Calculated properties

Calculations on the strontium aluminum nitride Sr3Al3N5 [P-1] (at 300 K) with r²SCAN yield a κph of 5.5 W m-1 K-1, an isotope-pure lattice thermal conductivity (LTC) of 5.5 W m-1 K-1, a lattice contribution to the thermal conductivity with 100 nm grains of 3.1 W m-1 K-1, a lattice contribution to the thermal diffusivity of 2.6 mm²/s, a CV of 2.11 MJ/(m³ K) and a heat-capacity-weighted anharmonic linewidth-to-frequency ratio in percent of 1.3.
With r2SCAN+rVV10, we obtain for SrGe2P2 [R-3m] (at 600 K) a κph of 2.8 W m-1 K-1, an isotope-pure lattice thermal conductivity (LTC) of 2.8 W m-1 K-1, a lattice contribution to the thermal conductivity with 100 nm grains of 2.4 W m-1 K-1, a lattice contribution to the thermal diffusivity of 1.5 mm²/s, a CV of 1.86 MJ/(m³ K) and a heat-capacity-weighted anharmonic linewidth-to-frequency ratio in percent of 3.4.